- B2 NiAl (#221): DFT-r2SCAN interband ε2 at 0.5 eV 4.2, interband ε2 at 0.75 eV 1.4, interband ε2 at 1 eV 1.2, interband ε2 at 1.25 eV 3.1, interband ε2 at 1.5 eV 3.7, interband ε2 at 2 eV 5.9
- Hf2TiNi4Si4 (#71): DFT-r2SCAN interband ε2 at 3 eV 13, interband ε2 at 5 eV 11
- La6RhIrIn2 (R-3): DFT-r2SCAN interband ε2 at 3 eV 9.5, interband ε2 at 5 eV 7.4
- Ti2NbBi (#123): DFT-r2SCAN interband ε2 at 0.5 eV 46, interband ε2 at 0.75 eV 43, interband ε2 at 1 eV 37, interband ε2 at 1.25 eV 35, interband ε2 at 1.5 eV 36, interband ε2 at 2 eV 26
- MgZrAuZn (F-43m): DFT-r2SCAN interband ε2 at 0.5 eV 3.7, interband ε2 at 0.75 eV 14, interband ε2 at 1 eV 29, interband ε2 at 1.25 eV 35, interband ε2 at 1.5 eV 24, interband ε2 at 2 eV 15
- BaAu2Sn2 (I4/mmm): DFT-r2SCAN interband ε2 at 3 eV 10, interband ε2 at 5 eV 5.8
- RbCuBr3 (#139): r2SCAN+U+rVV10 interband ε2 at 3 eV 0.32, interband ε2 at 5 eV 0.81
- SrMgNi4 (#216): DFT-r2SCAN interband ε2 at 3 eV 8.7, interband ε2 at 5 eV 5.6
- LaScIr (#62): DFT-r2SCAN interband ε2 at 0.5 eV 60, interband ε2 at 0.75 eV 43, interband ε2 at 1 eV 36, interband ε2 at 1.25 eV 27, interband ε2 at 1.5 eV 19, interband ε2 at 2 eV 15
- Ti4SnPN2 (P-6m2): DFT-r2SCAN interband ε2 at 0.5 eV 69, interband ε2 at 0.75 eV 40, interband ε2 at 1 eV 26, interband ε2 at 1.25 eV 27, interband ε2 at 1.5 eV 28, interband ε2 at 2 eV 20
- LaPd4Au (#216): DFT-r2SCAN interband ε2 at 3 eV 14, interband ε2 at 5 eV 9.2
- ScTiZn2 (Fm-3m): DFT-r2SCAN interband ε2 at 3 eV 13, interband ε2 at 5 eV 5.7
- SrNbIr2Al (#119): DFT-r2SCAN interband ε2 at 3 eV 15, interband ε2 at 5 eV 9.0
- Hf2NiSi3 (#69): DFT-r2SCAN interband ε2 at 0.5 eV 59, interband ε2 at 0.75 eV 43, interband ε2 at 1 eV 36, interband ε2 at 1.25 eV 28, interband ε2 at 1.5 eV 23, interband ε2 at 2 eV 21
- Ba3Pt2 (#166): r2SCAN+rVV10 interband ε2 at 0.5 eV 30, interband ε2 at 0.75 eV 21, interband ε2 at 1 eV 12, interband ε2 at 1.25 eV 9.1, interband ε2 at 1.5 eV 6.5, interband ε2 at 2 eV 4.7
- La2Pd3PtIn2 (#156): DFT-r2SCAN interband ε2 at 0.5 eV 89, interband ε2 at 0.75 eV 43, interband ε2 at 1 eV 24, interband ε2 at 1.25 eV 16, interband ε2 at 1.5 eV 13, interband ε2 at 2 eV 7.5
- Zr5Co2Ir (#140): DFT-r2SCAN interband ε2 at 3 eV 18, interband ε2 at 5 eV 10
- Rh3ZnIn2 (#123): DFT-r2SCAN interband ε2 at 0.5 eV 26, interband ε2 at 0.75 eV 21, interband ε2 at 1 eV 23, interband ε2 at 1.25 eV 22, interband ε2 at 1.5 eV 22, interband ε2 at 2 eV 19
- Mn5Ga2Si (#139): DFT-r2SCAN interband ε2 at 0.5 eV 45, interband ε2 at 0.75 eV 40, interband ε2 at 1 eV 28, interband ε2 at 1.25 eV 22, interband ε2 at 1.5 eV 20, interband ε2 at 2 eV 21
- CaMg3Zn4 (Pmma): DFT-r2SCAN interband ε2 at 0.5 eV 148, interband ε2 at 0.75 eV 76, interband ε2 at 1 eV 48, interband ε2 at 1.25 eV 32, interband ε2 at 1.5 eV 24, interband ε2 at 2 eV 15
- Zr4SiTe5 (C2/m): r2SCAN+rVV10 interband ε2 at 0.5 eV 15, interband ε2 at 0.75 eV 12, interband ε2 at 1 eV 14, interband ε2 at 1.25 eV 16, interband ε2 at 1.5 eV 18, interband ε2 at 2 eV 14
- carrollite (CuCo2S4): DFT-r2SCAN interband ε2 at 0.5 eV 40, interband ε2 at 0.75 eV 12, interband ε2 at 1 eV 3.0, interband ε2 at 1.25 eV 7.7, interband ε2 at 1.5 eV 11, interband ε2 at 2 eV 16
- ordered Pd3Ga0.5Al0.5 (#123): DFT-r2SCAN interband ε2 at 3 eV 14, interband ε2 at 5 eV 6.0
- CaLaCu3 (#63): DFT-r2SCAN interband ε2 at 0.5 eV 83, interband ε2 at 0.75 eV 60, interband ε2 at 1 eV 44, interband ε2 at 1.25 eV 29, interband ε2 at 1.5 eV 18, interband ε2 at 2 eV 7.9
- Ni2CuSn (Pmmn): DFT-r2SCAN interband ε2 at 0.5 eV 33, interband ε2 at 0.75 eV 13, interband ε2 at 1 eV 13, interband ε2 at 1.25 eV 15, interband ε2 at 1.5 eV 14, interband ε2 at 2 eV 13
- ordered YTa0.5Nb0.5Ge (#115): DFT-r2SCAN interband ε2 at 3 eV 18, interband ε2 at 5 eV 8.4
- CaY2Pt3 (P4/mmm): DFT-r2SCAN interband ε2 at 0.5 eV 31, interband ε2 at 0.75 eV 9.7, interband ε2 at 1 eV 5.6, interband ε2 at 1.25 eV 11, interband ε2 at 1.5 eV 16, interband ε2 at 2 eV 12
- Sc2RuAg (#225): DFT-r2SCAN interband ε2 at 3 eV 12, interband ε2 at 5 eV 8.7
- NpRu2Si2 (#139): DFT-r2SCAN interband ε2 at 3 eV 12, interband ε2 at 5 eV 9.7
- ZrNi2 (#63): DFT-r2SCAN interband ε2 at 0.5 eV 90, interband ε2 at 0.75 eV 55, interband ε2 at 1 eV 42, interband ε2 at 1.25 eV 43, interband ε2 at 1.5 eV 33, interband ε2 at 2 eV 23
- BaPd3AsP (#63): DFT-r2SCAN interband ε2 at 3 eV 9.8, interband ε2 at 5 eV 6.3
- MnCo2Zn (#44): DFT-r2SCAN interband ε2 at 3 eV 16, interband ε2 at 5 eV 6.6